Computed values

compound & symmetry & system & theory & remark & result \\
\hline
ordered BaAg$_{2}$Sn$_{0.5}$Ge$_{1.5}$ & P$\bar{4}$m2, No. 115 & V$_{Sn}^{0}$ defect, 40-atom cell, from the pure elements & hybrid DFT (HSE06) & doubtful: it includes the strain energy of another functional's geometry & E$_{form}$ 1.09 eV \\
Ge$_{2}$IrMgSr & I$\bar{4}$m2, No. 119 & Sb$_{Ge}$ defect, 1 in 10 & DFT-PBEsol & - & electronic density of states near the Fermi level (within about 0.4 eV) 0.535 states/eV per atom \\
(11$\bar{2}$0) ordered LiBa$_{0.5}$Sr$_{0.5}$Sb surface & P$\bar{3}$m1, No. 164 & 9.7 Å film & hybrid DFT (HSE06) & - & EA 2.12 eV \\
AgAuZr$_{4}$ & P4/mmm, No. 123 & - & DFT-PBEsol & - & V/N 20.5 Å³ per atom \\
(110) CoGe$_{4}$La$_{2}$Pt surface & Amm2, No. 38 & 6.1 Å film & vdW-DF & doubtful: it includes the strain energy of another functional's geometry & surface energy γ 1.06 J/m^2 \\
ordered BeSiP$_{1.5}$As$_{0.5}$ & C2, No. 5 & Ge$_{Si}$ defect, 1 in 16 & DD-RSH-CAM & - & calculated largest eigenvalue gap in the neighborhood of the Fermi level 1.794 eV; calculated E$_{LUMO}$ − E$_{HOMO}$ 1.794 eV \\
Cd$_{3}$Hg$_{2}$S$_{6}$Zn & P3m1, No. 156 & V$_{S}^{0}$ defect (next to 3 Cd and 1 Hg), 48-atom cell & DFT (r2SCAN) & - & calculated largest eigenvalue gap in the neighborhood of the Fermi level 0.971 eV; calculated E$_{LUMO}$ − E$_{HOMO}$ 0.971 eV \\
(100) ordered PbSe$_{0.5}$Te$_{0.5}$ surface & Pmmn, No. 59 & 13.3 Å film & hybrid DFT (HSE06) & - & average nearest-neighbor distance 2.927 Å; slab thickness between the outermost nuclei 11.57 Å; minimum interatomic distance 2.850 Å \\
Co$_{4}$Fe$_{3}$Ga & P4/mmm, No. 123 & Ga$_{Fe}^{0}$ defect (site 3 of 3), 32-atom cell, from the pure elements & r²SCAN+rVV10 & - & E$_{form}$ 0.25 eV \\
NiV$_{7}$ & I4/mmm, No. 139 & Cu$_{Ni}$ defect, 1 in 4 & DFT (r2SCAN) & - & length of lattice vector a 4.166 Å; c 11.86 Å; average nearest-neighbor distance at the 8-coordinate dopant site 2.582 Å; change in cell volume per atom 0.435 % \\
Al$_{3}$SiSr & I4mm, No. 107 & V$_{Si}^{0}$ defect, 45-atom cell, from the pure elements & r²SCAN+SOC & doubtful: it includes the strain energy of another functional's geometry & E$_{form}$ 1.02 eV \\
ordered Sn$_{0.5}$Ge$_{0.5}$Bi$_{2}$Te$_{4}$ & P2/m, No. 10 & nanosheet, 2 layers & rVV10 & - & energy of cleavage 0.41 J/m^2 \\
F$_{6}$TaTl & Fm$\bar{3}$m, No. 225 & Zr$_{Ta}$ defect, 1 in 4 & DSH & doubtful & net μ$_{spin}$ per cell 1 Bohr magnetons \\
Sc4ZrAg & P4/mmm & - & DFT-PBEsol & - & lowest zone-centre optic mode frequency (negative when imaginary) 63.26 1/cm \\
scandium antimonide & P6$_{3}$/mmc, No. 194 & Sc$_{Sb}^{0}$ defect (site 2 of 2), 32-atom cell, Sb-rich & rMS-RPBEl & doubtful: it includes the strain energy of another functional's geometry & E$_{form}$ 6.09 eV \\
MoSi2O6 & C2/c & (001) surface, 4.9 Å film & hybrid DFT (HSE06) & - & average nearest-neighbor distance 1.676 Å; slab thickness between the outermost nuclei 4.986 Å; minimum interatomic distance 1.628 Å \\
(100) Al$_{3}$As$_{2}$P surface & Cmc2$_{1}$, No. 36 & 11.9 Å film & HSE12 & - & calculated direct band gap 2.636 eV \\
Ag$_{2}$Ca$_{3}$Pd & P4/mmm, No. 123 & Ni$_{Pd}$ defect, 1 in 4 & DFT (r2SCAN) & - & substitution energy E$_{sub}$ 1.68 eV \\
(11$\bar{2}$0) C$_{2}$SiW surface & R3m, No. 160 & 4.6 Å film & DFT-PBEsol & - & E$_{vac}$ − E$_{F}$ 4.67 eV \\
(100) Pb$_{2}$Pd surface & I4/mcm, No. 140 & 13.8 Å film & DFT (r2SCAN) & - & surface energy γ 0.54 J/m^2 \\
(111) L12 zirconium trialuminide surface & - & 4.7 Å film & DFT (r2SCAN) & - & surface energy γ 1.42 J/m^2 \\
Na2B2Se7 & P-1 & neutral Se vacancy (site 2 of 4), 44-atom cell, from the pure elements & DFT-PBEsol & - & E$_{form}$ 0.78 eV \\
TaSi2 & P3212 & Mg substituting for Si, 1 in 18 & DFT (r2SCAN) & - & electronic density of states near the Fermi level (within about 0.4 eV) 0.268 states/eV per atom \\
ordered Hf$_{0.25}$Ti$_{0.75}$RhSi & Pm, No. 6 & - & DFT-PBEsol & - & E$_{f}$ -1.05 eV/atom \\